Simulation summary

Formula  Space group  Case  Functional  Remark  Result
InGaZnO4 (amorphous, low density, 4.75 g/cm³)  -  O atom (neighbours Ga at 1.81 Å (which has 3 O), Ga at 1.91 Å (4 O), In at 2.22 Å (5 O); 3.14 Å from the defect) at an O vacancy (charge +2; the missing O was bonded to 1 In and 1 Ga; nearest metals In at 2.4 Å, Ga at 2.5 Å, In at 3.0 Å, Ga at 3.3 Å and Zn at 3.3 Å)  LAK ΔSCF on r2SCAN geometries  not checked against measurements; a learned potential made the glass; includes a lasting rearrangement of the glass; without the cell's charged background, about 0.2 eV higher per unit of positive charge  O 1s XPS binding energy shift vs. the mean over O atoms in the defect-free film 1.14 eV
B-Nb2O5  No. 15  Li(i) center  r2SCAN with HSE06 band edges  a lower state may be missing  0–0 transition energy for hole capture starting from charge state 0 3.89 eV; Franck–Condon shift for hole capture at charge 0 0.70 eV; average phonon energy for hole capture in charge state 0 91 meV; Huang–Rhys factor S (lower bound, hole capture, q = 0) 7.7; classical energy barrier for hole capture by multiphonon emission at charge 0 3.67 eV; luminescence band width at room temperature for capture of a hole by the defect with charge 0 0.61 eV
AlZr  No. 63  jump of one host Zr atom into a neighboring Zr vacancy, 3.36 Å jump with fractional vector 0.5, -0.18, 0.5  PBEsol  not checked against measurements  energy barrier Eb 1.45 eV
gas-phase abstraction TiCpCl3 + H → TiCpCl2 + HCl  -  -  r2SCAN-D4//ωB97X-D3(BJ)  the same calculation in ωB97M-V missed its lab check on transition metals' reaction enthalpies  ΔH of reaction at 298 K -54.4 kJ/mol